First-principles data

Calculations on diffusion of the Al interstitial or interstitialcy along the Σ7 (321)[-111] symmetric tilt grain boundary in diamond-cubic Si (charge +1) with HSE06 (remark: not checked against measurements; no finite-size charge correction) yield a ΔEm ([-111]) of 0.86 eV and a ΔEm ([1-45]) of 0.86 eV.
Calculations on an O atom (bonded to 1 In, 1 Ga and 2 Zn at 1.84 to 2.30 Å) in low-density a-InGaZnO4 model with ρ = 4.75 g·cm⁻³ (quenched sample no. 3, free of defects) with r2SCAN (remark: such values missed their lab check; a learned potential made the glass; the sign means little, as η is near 1) yield a ¹⁷O NMR quadrupolar coupling parameter C_Q of -1.57 MHz and an asymmetry ηQ of the quadrupole coupling tensor of 0.99.
Calculations on gaseous WO2(OEt)2⁺ (doublet, cation of: diethoxodioxotungsten) with ωB97X-D3(BJ) yield a ZPE correction of 4.015 eV.
Calculations on ClF3 on β-Si3N4(0001) with surface coverages of 6.0 NH2/nm² and 6.0 NH/nm² (associative (non-dissociative) adsorption at 0.67 nm⁻²) with r2SCAN+rVV10 (remark: at best metastable, as a reacted form is lower in r2SCAN+rVV10) yield a net atoms-in-molecules (Bader) charge on the adsorbate of -0.51 e and a vacuum level shift ΔE_vac due to adsorption of 1.21 eV.
Calculations on tellurium replacing nitrogen at the prismatic stacking fault on the (11-20) plane in AlN (aluminium nitride) in P63mc, #186 (R = 1/2[1-101], q = +1) with PBEsol on r2SCAN geometries (remark: not checked against measurements) yield an E_seg at the site nearest the fault plane, negative for binding of -1.175 eV.
Calculations on the (102) face of Ni2Si (dinickel silicide) in Pnma, #62 (outer planes as cut: Ni/Ni/Si/Si at depths of 0.0/0.5/0.7/0.8 Å, axes: 5.0 × 3.7 × 7.0 Å) with optB88-vdW//rev-vdW-DF2 (remark: not checked against measurements) yield a γ_surf (at mid-range chemical potentials) of 1.91 J m⁻².
Calculations on the reaction Ti(N(CH3)2)(Cp)* → Ti(N(CH3)2)* + (Cp)* on Si-terminated C49-TiSi2(021) (axes a < c < b) with harmonic transition-state theory on r2SCAN+rVV10//rev-vdW-DF2 (remark: the same calculation in rev-vdW-DF2 missed its lab check on barriers) yield a log₁₀ of the forward rate constant kf (s⁻¹) at 200 °C of -2.0, a log₁₀ of the forward rate constant kf (s⁻¹) at 300 °C of 0.9, a log₁₀ of the forward rate constant kf (s⁻¹) at 400 °C of 3.0 and a base-10 logarithm of the per-site reverse rate constant in s⁻¹ at 300 °C and unit coverages of 6.8.
With HSE06, we obtain for a Si dangling bond (backed by two Si and one O) with added H near the interface of HfO2/SiO2 on Si(001) (0.5 Å inside the Si from interface 4, where its bottom (001) surface meets SiO2) (remark: one site in one model; shallow levels aren't counted; a lower structure may be missing) a single stable charge state over the full range of EF in the Si gap of 0.00 e.